Calculated properties

HfLaNO$_{2}$ in Pmma, no. 51 by MACE-MPA-0+D3(BJ) (machine-learned potential) → volume 13.9 Å³/atom
Sn$_{4}$S$_{4}$SeTe$_{3}$ in Pm, no. 6 by r²SCAN+D3(BJ) → volume 28.5 Å³/atom